Formula; Space group; Case; Theory; Remark; Result
CsBF4; Pnma, #62; conduction-band electrons; r2SCAN + SOC; -; "highest power factor over relaxation time (300 K) 3.1 ×10¹⁰ W/(m K² s); highest power factor over relaxation time (600 K) 8.6 ×10¹⁰ W/(m K² s); highest power factor over relaxation time (900 K) 16 ×10¹⁰ W/(m K² s)"
NbSrO2N; Ima2, #46; hole carriers; r2SCAN + SOC; -; "highest power factor over relaxation time (300 K) 24 ×10¹⁰ W/(m K² s); highest power factor over relaxation time (600 K) 46 ×10¹⁰ W/(m K² s); highest power factor over relaxation time (900 K) 60 ×10¹⁰ W/(m K² s)"
SnAg2TeS2; Imm2, #44; conduction-band electrons; r2SCAN + SOC; The undoped crystal's own electrons and holes change the coefficient by 10 μV/K or more up to 10¹⁸ per cm³ at 600 K and up to 10¹⁹ at 900 K, and the second set's often at heavier doping and lower temperature too. Those values hang on the gap, and on giving electrons and holes the same relaxation time. r2SCAN usually makes a gap too narrow. HSE06 gives these bands a gap of 0.94 eV; "highest power factor over relaxation time (with a coefficient of at least 100 microvolt per K, 300 K) 1.2 ×10¹⁰ W/(m K² s); highest power factor over relaxation time (with a coefficient of at least 100 microvolt per K, 600 K) 3.9 ×10¹⁰ W/(m K² s)"
GeSe2; Ibam, #72; hole carriers; r2SCAN + SOC; The undoped crystal's own electrons and holes change the coefficient by 10 μV/K or more up to 10¹⁸ per cm³ at 900 K, and the second set's often at heavier doping and lower temperature too. Those values hang on the gap, and on giving electrons and holes the same relaxation time. r2SCAN usually makes a gap too narrow. HSE06 gives these bands a gap of 1.71 eV; highest power factor over relaxation time (with a coefficient of at least 100 microvolt per K, 300 K) 14 ×10¹⁰ W/(m K² s)
beta-SrNH; -; conduction-band electrons; r2SCAN + SOC; -; "highest power factor over relaxation time (300 K) 10 ×10¹⁰ W/(m K² s); highest power factor over relaxation time (600 K) 31 ×10¹⁰ W/(m K² s); highest power factor over relaxation time (900 K) 60 ×10¹⁰ W/(m K² s)"
CdMgTe2; Cm, #8; conduction-band electrons; HSE06 + SOC; -; highest power factor over relaxation time (with a coefficient of at least 100 microvolt per K, 900 K) 7.6 ×10¹⁰ W/(m K² s)
BaMo4O8(PO4)2; I-42m; holes; HSE06 + SOC; -; "highest power factor over relaxation time (300 K) 8.7 ×10¹⁰ W/(m K² s); highest power factor over relaxation time (600 K) 13 ×10¹⁰ W/(m K² s); highest power factor over relaxation time (900 K) 14 ×10¹⁰ W/(m K² s)"
Ca(OH)2; C2/c; electrons; HSE06 + SOC; -; "highest power factor over relaxation time (300 K) 2.9 ×10¹⁰ W/(m K² s); highest power factor over relaxation time (600 K) 8.0 ×10¹⁰ W/(m K² s); highest power factor over relaxation time (900 K) 14 ×10¹⁰ W/(m K² s)"
ZnCu2SiTe2Se2; Fmm2, #42; conduction-band electrons; HSE06 + SOC; -; "highest power factor over relaxation time (with a coefficient of at least 100 microvolt per K, 300 K) 2.5 ×10¹⁰ W/(m K² s); highest power factor over relaxation time (with a coefficient of at least 100 microvolt per K, 600 K) 9.3 ×10¹⁰ W/(m K² s); highest power factor over relaxation time (with a coefficient of at least 100 microvolt per K, 900 K) 20 ×10¹⁰ W/(m K² s)"
BiF5; I4/m, #87; hole carriers; r2SCAN + SOC; The holes are so heavy that they may hop rather than move in bands, which the calculation assumes; "highest power factor over relaxation time (300 K) 15 ×10¹⁰ W/(m K² s); highest power factor over relaxation time (600 K) 17 ×10¹⁰ W/(m K² s); highest power factor over relaxation time (900 K) 16 ×10¹⁰ W/(m K² s)"
BaPdF4; I4/mcm; electrons; r2SCAN + SOC; -; "highest power factor over relaxation time (300 K) 11 ×10¹⁰ W/(m K² s); highest power factor over relaxation time (600 K) 19 ×10¹⁰ W/(m K² s); highest power factor over relaxation time (900 K) 19 ×10¹⁰ W/(m K² s)"
Cu2BaSiTe4; I222, #23; hole carriers; HSE06 + SOC; -; "highest power factor over relaxation time (300 K) 2.9 ×10¹⁰ W/(m K² s); highest power factor over relaxation time (600 K) 7.8 ×10¹⁰ W/(m K² s); highest power factor over relaxation time (900 K) 13 ×10¹⁰ W/(m K² s)"